DFT results

* Li$_4$CaCdSn$_2$ (R$\bar{3}$m, rhombohedral), on the lattice of Li4CaCdGe2: PBEsol density of states within about 0.2 eV of the Fermi level 0.192 states/eV per atom
* NbWS$_4$ (P$\bar{6}$m2, hexagonal), +4.5% biaxial strain in the (0001) plane: PBE density of states within about 0.2 eV of the Fermi level 0.486 states/eV per atom
* In$_2$Ga$_2$N$_3$As (P3m1, trigonal), at 4 GPa: r²SCAN+D3(BJ) (remark: doubtful: the k-mesh, or the interpolation on it, may be too coarse) density of states within about 0.2 eV of the Fermi level 0.173 states/eV per atom
* MoOF$_2$ (P4/mmm, tetragonal), at 3 GPa: rSCAN density of states within about 0.2 eV of the Fermi level 0.682 states/eV per atom, mean Fermi velocity 4.087 10⁵ m/s
* Sr2HfNbO6 (#123), +2.25% uniaxial strain along [110]: PBE density of states within about 0.2 eV of the Fermi level 0.253 states/eV per atom, energy relative to the unstrained cell 6.086 meV/atom, uniaxial stress, positive in tension 5.883 GPa
* PtCu2Al2 (R3m): PBEsol density of states within about 0.2 eV of the Fermi level 0.394 states/eV per atom, Drude plasma energy (mean over directions) 6.235 eV, Drude plasma energy (in the basal plane) 6.656 eV, Drude plasma energy (along c) 5.293 eV, resistivity times mean free path, ρλ (mean over directions) 9.640 10⁻¹⁶ Ω m², resistivity times mean free path, ρλ (in the basal plane) 8.090 10⁻¹⁶ Ω m²
* InPN$_2$ (P3m1, trigonal): LDA density of states within about 0.2 eV of the Fermi level 0.140 states/eV per atom
* MnNi$_2$Sb (P6$_3$/mmc, hexagonal): LDA density of states within about 0.2 eV of the Fermi level 0.676 states/eV per atom, spin polarisation near the Fermi level -10.67 %, largest spin moment on one atom 3.377 μB
* VMoS2Se2 (P3m1): PBE+D3(BJ) (remark: doubtful: the average over energy may be far from the value at the Fermi level itself, and can even change the other way) density of states within about 0.2 eV of the Fermi level 0.287 states/eV per atom
* AlCoPtNi (Pmmm, orthorhombic), +1% uniaxial strain along [001]: LDA density of states within about 0.2 eV of the Fermi level 1.119 states/eV per atom, mean Fermi velocity 2.304 10⁵ m/s, spin polarisation near the Fermi level -47.43 %, largest spin moment on one atom 1.119 μB
* Zr$_3$Cu$_4$Ge$_2$ (P$\bar{6}$2m, hexagonal), +2% uniaxial strain along [1-100], other dimensions held: PBEsol density of states within about 0.2 eV of the Fermi level 0.384 states/eV per atom, energy relative to the unstrained cell 3.986 meV/atom, uniaxial stress, positive in tension 4.335 GPa
* As (Pm-3m): PBEsol (remark: doubtful) density of states within about 0.2 eV of the Fermi level 0.401 states/eV per atom
* HfTaC$_2$ (P4/mmm, tetragonal), at 20 GPa: LDA density of states within about 0.2 eV of the Fermi level 0.255 states/eV per atom
* Mn$_5$FeSn$_2$ (Amm2, orthorhombic), -1.2% biaxial strain in the (010) plane: r²SCAN density of states within about 0.2 eV of the Fermi level 0.826 states/eV per atom, spin polarisation near the Fermi level -40.73 %, largest spin moment on one atom 3.002 μB
* Mn2PtNi (Pmmm): vdW-DF-cx density of states within about 0.2 eV of the Fermi level 0.590 states/eV per atom, mean Fermi velocity 4.028 10⁵ m/s, spin polarisation near the Fermi level -38.26 %, largest spin moment on one atom 3.726 μB
* HfTi$_3$CN (Amm2, orthorhombic), -3% uniaxial strain along [100], other dimensions held: PBE density of states within about 0.2 eV of the Fermi level 0.564 states/eV per atom